DFT results

Formula & Symmetry & Theory & Result \\
\hline
tetragonal CaTaVIr₂ & I4̄m2, tetragonal & r2SCAN meta-GGA & interband imaginary permittivity ε″ at 0.5 eV 46; interband imaginary permittivity ε″ at 0.75 eV 49; interband imaginary permittivity ε″ at 1 eV 28; interband imaginary permittivity ε″ at 1.25 eV 20; interband imaginary permittivity ε″ at 1.5 eV 18; interband imaginary permittivity ε″ at 2 eV 15 \\
hexagonal Sc₂Fe₃Cu & P6₃/mmc, hexagonal & r2SCAN meta-GGA & volume per atom 14.7 A^3/atom \\